DFT results

Q: What does r2SCAN+rVV10 give for the Tl2HgSnSe4(110) surface (I-42m, tetragonal) (remark: may be polar)?
A: The surface energy is 0.65 J/m2.

Task: estimate the HSE06+D3 result for Ag2CdSiTe4 (I-4, tetragonal).
Answer: calculated E_gap 1.64 eV

Task: estimate the r2SCAN+rVV10 result for the olivine-type calcium thiosilicate(121) surface.
Answer: surface energy 0.68 J/m2

Q: What does r2SCAN+rVV10 give for Hg24Cd7MnSe32 (Cm, monoclinic) (remark: the magnetic order is undecided)?
A: The magnetic moment is 0.08 μB/atom.

Task: estimate the r2SCAN result for ordered MgTe0.25Se0.5S0.25 (Pmn2_1, orthorhombic).
Answer: density 3.19 g/cm3, decomposition energy (negative if stable) 18 meV per atom and cohesive energy E_c 3.54 eV per atom

Task: estimate the HSE06 result for CaSn4Te5 (I4/mmm, tetragonal).
Answer: calculated E_gap 0.59 eV

Q: What does r2SCAN+rVV10 give for Na2Sn2Se3 (I213)?
A: The enthalpy of formation is -0.80 eV per atom.

Q: What does r2SCAN give for LiMn3O6 (Cm, monoclinic)?
A: The density is 4.68 g/cm3, the decomposition energy (negative if stable) is 14 meV per atom and the cohesive energy E_c is 4.93 eV per atom.

Q: What does r2SCAN give for a neutral oxygen-site vacancy (V_O) in LiScSi2O6 (C2/c, monoclinic)?
A: The change in net magnetic moment per vacancy is 0.00 μB.

Task: estimate the r2SCAN result for a neutral sulfur-site vacancy (V_S) in Sc4AgS2 (Cmcm, orthorhombic) (S-rich).
Answer: ΔE_f 4.69 eV

Q: What does RPBE give for Pd15P2 (R-3, rhombohedral)?
A: The ΔE_H (RPBE) is -0.405 eV, the *CO adsorption energy ΔE from RPBE is -1.56 eV and the RPBE adsorption energy difference ΔE_H − ΔE_CO is 1.15 eV.

Q: What does r2SCAN give for the HfZr4N(10-12) surface (P6_3/mmc, hexagonal)?
A: The surface energy is 1.89 J/m2.

Q: What does r2SCAN give for the InGeTe3(0001) surface (P-31m, trigonal)?
A: The surface energy is 0.04 J/m2.

Q: What does derived from HSE06, and from the study of self-trapping (r2SCAN, with the carrier's self-interaction removed), with any spin-orbit correction give for Bi3NbO7 (C222_1, orthorhombic)?
A: The calculated E_g (incl. any SOC shift) − STH level depth is 1.58 eV.

Task: estimate the the study of a defect (r2SCAN+rVV10, against HSE06's band edges) result for Si on Se's site in Zn3TeSe2 (Cc).
Answer: defect formation energy (DFE) with E_F at the center of the band gap, under defect-favoring growth conditions 2.15 eV and defect formation energy E_f (most stable site, E_F at mid-gap, growth conditions favoring the defect) 2.15 eV

Q: What does the study of doping limits (r2SCAN, against HSE06's band edges) give for Cu2HgSnSeS3 (Cm, monoclinic)?
A: The n-type dopability limit below the conduction-band minimum (CBM) is -0.13 eV and the p-type dopability limit above the valence band edge is 0.20 eV.

Q: What does HSE06, as a correction to r2SCAN+rVV10 give for the (001) surface of Ag2Al2TeSe3 (C2)?
A: The ionization energy I from DFT-HSE06 is 6.10 eV and the electron affinity χ calculated with HSE06 is 3.90 eV.

Q: What does r2SCAN give for Ni3PdSn4 (P2_1/m, monoclinic)?
A: The shear modulus μ is 48 GPa and the modulus of elasticity in tension is 128 GPa.

Task: estimate the r2SCAN+rVV10 result for ordered MgSe0.5S0.5 (R3m, rhombohedral).
Answer: enthalpy of formation -1.54 eV per atom

Task: estimate the r2SCAN result for the LaTaSi3(0001) surface (P6_3/mmc, hexagonal).
Answer: surface energy 1.61 J/m2

Q: What does r2SCAN give for β-erbium pyrosilicate (remark: 4f levels left out)?
A: The calculated smallest direct gap is 5.44 eV.

Task: estimate the r2SCAN+rVV10 result for K2GeTe4 (P21/c).
Answer: enthalpy of formation -0.65 eV per atom

Task: estimate the the study of doping limits (r2SCAN, against HSE06's band edges) result for chalcopyrite AgGaS2 (I-42d).
Answer: p-type dopability limit above the valence band edge -0.15 eV, n-type dopability limit below the conduction-band minimum (CBM) 0.62 eV and higher of the two doping limits, each measured into the gap from its band edge 0.62 eV

Q: What does r2SCAN give for Zr5Ge4 (P6_3/mcm, hexagonal)?
A: The cell volume per atom is 19.1 Å3/atom.